Computed values

We ran r2SCAN molecular dynamics on the recoil ejection of O from the surface of rearranged form of fluorinated β-Ga2O3(010), with terminal F and bridging F (O atom 3.01 Å below the topmost atom, with 4 O-Ga bonds to the surface, recoil along the outward surface normal, 1.37 nm² cell, 0 K) (remark: not checked against measurements; it probably has to squeeze past another atom; from the kinematics of one elastic head-on hit from behind, so not a sputtering threshold) and found that its kinematic minimum of the He ion energy for producing the threshold recoil is 17.6 eV, its kinematic minimum of the Ne ion energy for producing the threshold recoil is 11.4 eV, its kinematic minimum of the Ar ion energy for producing the threshold recoil is 13.8 eV, its kinematic minimum of the Kr ion energy for producing the threshold recoil is 21.0 eV, its kinematic minimum of the Xe ion energy for producing the threshold recoil is 29.1 eV and its minimum incident electron energy to transfer the threshold recoil energy is 76.6 keV.
We ran r2SCAN molecular dynamics on the recoil ejection of Al from the surface of clean Al(111) + 10.9 O/nm² (outward normal kick, Al site with 9 Al-Al and 3 Al-O bonds to the surface, 0.68 Å down from the uppermost atom, 0.83 nm² surface cell at 0 K) (remark: this method missed its lab check on differences between elements' cohesive energies; from the kinematics of one elastic head-on hit from behind, so not a sputtering threshold) and found that its kinematic minimum of the He ion energy for producing the threshold recoil is 20.1 eV, its kinematic minimum of the Ne ion energy for producing the threshold recoil is 9.22 eV, its kinematic minimum of the Ar ion energy for producing the threshold recoil is 9.38 eV, its kinematic minimum of the Kr ion energy for producing the threshold recoil is 12.3 eV, its kinematic minimum of the Xe ion energy for producing the threshold recoil is 16.0 eV and its minimum incident electron energy to transfer the threshold recoil energy is 101 keV.
We ran r2SCAN molecular dynamics on the recoil ejection of Si from the surface of bare C54-TiSi2(001) (kick along the outward normal to the Si atom, which has 4 Si-Ti and 3 Si-Si bonds to the surface and is outermost, 1.57 nm² cell at 0 K) (remark: not checked against measurements; from the kinematics of one elastic head-on hit from behind, so not a sputtering threshold) and found that its kinematic minimum of the He ion energy for producing the threshold recoil is 13.3 eV, its kinematic minimum of the Ne ion energy for producing the threshold recoil is 5.95 eV, its kinematic minimum of the Ar ion energy for producing the threshold recoil is 5.98 eV, its kinematic minimum of the Kr ion energy for producing the threshold recoil is 7.70 eV, its kinematic minimum of the Xe ion energy for producing the threshold recoil is 9.98 eV and its minimum incident electron energy to transfer the threshold recoil energy is 69.4 keV.
We ran r2SCAN molecular dynamics on the recoil ejection of C from the surface of 4H-polytype SiC(0001) with a full layer of H, one on each top Si atom (kicked atom C (4 C-Si bonds to the surface, height 2.10 Å below the highest atom), launched at 25° to the outward surface normal, azimuth random among open directions, cell area 0.98 nm², 0 K) (remark: not checked against measurements; it probably has to squeeze past another atom; from the kinematics of one elastic head-on hit from behind, so not a sputtering threshold) and found that its kinematic minimum of the He ion energy for producing the threshold recoil is 25.6 eV, its kinematic minimum of the Ne ion energy for producing the threshold recoil is 20.5 eV, its kinematic minimum of the Ar ion energy for producing the threshold recoil is 27.0 eV, its kinematic minimum of the Kr ion energy for producing the threshold recoil is 43.7 eV, its kinematic minimum of the Xe ion energy for producing the threshold recoil is 62.4 eV and its minimum incident electron energy to transfer the threshold recoil energy is 96.0 keV.